Task: estimate the r²SCAN+rVV10 result for SiH3(NMe2) adsorbed on diamond(111), with one H on each top C atom (associative (non-dissociative) adsorption at 1.14 nm⁻²).
Answer: deformation energy of the surface 0.00 eV, deformation energy of the adsorbate 0.00 eV, interaction energy of the deformed adsorbate and surface -0.40 eV and nonlocal dispersion term of the adsorption energy -0.31 eV

Q: What does r²SCAN+rVV10 give for BCl3 on clean Nb(110) (associative (non-dissociative) adsorption at 0.81 nm⁻²) (remark: at best metastable, as a reacted form is lower in r2SCAN+rVV10)?
A: The deformation energy of the surface is 0.32 eV, the deformation energy of the adsorbate is 2.03 eV, the interaction energy of the deformed adsorbate and surface is -4.89 eV, the nonlocal dispersion term of the adsorption energy is -0.43 eV, the zero-point energy change on adsorption is -0.01 eV and the highest harmonic wavenumber of the adsorbate is 564 cm-1.

Q: What does r²SCAN+rVV10 give for C2H6 adsorbed on α-cristobalite SiO2(101) with 4.9 F per nm² (associative (non-dissociative) adsorption at 0.61 nm⁻²)?
A: The deformation energy of the surface is 0.00 eV, the deformation energy of the adsorbate is 0.00 eV, the interaction energy of the deformed adsorbate and surface is -0.24 eV and the nonlocal dispersion term of the adsorption energy is -0.15 eV.

Q: What does r²SCAN+rVV10 give for ZnEt2 adsorbed on GaN(10-10), with one OH on each top Ga and one H on each top N (associative (non-dissociative) adsorption at 1.01 nm⁻²)?
A: The deformation energy of the surface is 0.38 eV, the deformation energy of the adsorbate is 0.26 eV, the interaction energy of the deformed adsorbate and surface is -1.65 eV and the nonlocal dispersion term of the adsorption energy is -0.45 eV.

Q: What does r²SCAN+rVV10 give for BCl3 on fluorinated α-Al2O3(0001), terminal F density 5.1 nm⁻², bridging F density 5.1 nm⁻² (associative (non-dissociative) adsorption at 0.73 nm⁻²) (remark: at best metastable, as a reacted form is lower in r2SCAN+rVV10)?
A: The deformation energy of the surface is 0.92 eV, the deformation energy of the adsorbate is 1.10 eV, the interaction energy of the deformed adsorbate and surface is -2.53 eV, the nonlocal dispersion term of the adsorption energy is -0.32 eV, the zero-point energy change on adsorption is 0.03 eV and the highest harmonic wavenumber of the adsorbate is 948 cm-1.

Task: estimate the r²SCAN+rVV10 result for Hf(NMe2)4 adsorbed on fluorinated hexagonal La2O3(0001), with 15.0 F per nm² (coverage 0.83 per nm², intact) (remark: one of several forms of this termination; the surface is metastable, as it has a lower form).
Answer: deformation energy of the surface 0.35 eV, deformation energy of the adsorbate 0.95 eV, interaction energy of the deformed adsorbate and surface -3.25 eV and nonlocal dispersion term of the adsorption energy -0.94 eV

Q: What does r²SCAN+rVV10 give for dicobalt hexacarbonyl tert-butylacetylene adsorbed on bare Si0.5Ge0.5(100), with buckled dimers (p(2×2)) (associative (non-dissociative) adsorption at 0.41 nm⁻²) (remark: partly dissociated, with a bond stretched by over 18%; one random arrangement of the alloy)?
A: The deformation energy of the surface is 1.16 eV, the deformation energy of the adsorbate is 4.77 eV, the interaction energy of the deformed adsorbate and surface is -8.73 eV and the nonlocal dispersion term of the adsorption energy is -0.90 eV.

Q: What does r²SCAN+rVV10 give for AlMe2(OiPr) adsorbed on a free monolayer of WSe2 (coverage 0.66 per nm², intact)?
A: The deformation energy of the surface is 0.00 eV, the deformation energy of the adsorbate is 0.11 eV, the interaction energy of the deformed adsorbate and surface is -0.78 eV and the nonlocal dispersion term of the adsorption energy is -0.48 eV.

Task: estimate the r²SCAN+rVV10 result for hexafluoroacetylacetone (enol) adsorbed on Si(111), with one CH3 on each top Si atom (coverage 0.87 per nm², intact).
Answer: deformation energy of the surface 0.00 eV, deformation energy of the adsorbate 0.02 eV, interaction energy of the deformed adsorbate and surface -0.51 eV and nonlocal dispersion term of the adsorption energy -0.35 eV

Task: estimate the r²SCAN+rVV10 result for SiMe2(NMe2)2 adsorbed on chlorinated monoclinic HfO2(-111), with 2.3 terminal Cl and 6.9 bridging Cl per nm² (associative (non-dissociative) adsorption at 0.76 nm⁻²).
Answer: deformation energy of the surface 0.01 eV, deformation energy of the adsorbate 0.02 eV, interaction energy of the deformed adsorbate and surface -0.56 eV and nonlocal dispersion term of the adsorption energy -0.42 eV

Task: estimate the r²SCAN+rVV10 result for iPrOH adsorbed on fluorinated wurtzite ZnO(10-10), with 11.9 F per nm² (associative (non-dissociative) adsorption at 0.75 nm⁻²) (remark: the surface is metastable, as it has a lower form; a bond of the surface opens).
Answer: deformation energy of the surface 0.87 eV, deformation energy of the adsorbate 0.05 eV, interaction energy of the deformed adsorbate and surface -2.15 eV and nonlocal dispersion term of the adsorption energy -0.22 eV

Q: What does r²SCAN+rVV10 give for O2 adsorbed on Ge(100)-(2×1) with one SH and one H per dimer, all SH on the same side of the row (associative (non-dissociative) adsorption at 0.78 nm⁻²) (remark: at best metastable, as a reacted form is lower in r2SCAN+rVV10)?
A: The deformation energy of the surface is 0.00 eV, the deformation energy of the adsorbate is 0.00 eV, the interaction energy of the deformed adsorbate and surface is -0.11 eV, the nonlocal dispersion term of the adsorption energy is -0.07 eV, the zero-point energy change on adsorption is 0.01 eV and the highest harmonic wavenumber of the adsorbate is 1615 cm-1.

Q: What does r²SCAN+rVV10 give for Ta(NtBu)(NEt2)3 adsorbed on fluorinated rutile TiO2(110), with 5.2 terminal F and 5.2 bridging F per nm² (associative (non-dissociative) adsorption at 0.65 nm⁻²) (remark: the gap nearly closes, so it's sensitive to the cell and method; the surface is metastable, as it has a lower form)?
A: The deformation energy of the surface is 0.63 eV, the deformation energy of the adsorbate is 1.38 eV, the interaction energy of the deformed adsorbate and surface is -4.02 eV and the nonlocal dispersion term of the adsorption energy is -1.04 eV.